Simulation summary

We ran PBEsol on a (100)-oriented surface of niobium sulfide (Nb<sub>2</sub>S) (space group No. 129) (5.0 Å slab) and found that its work function Φ is 3.86 eV.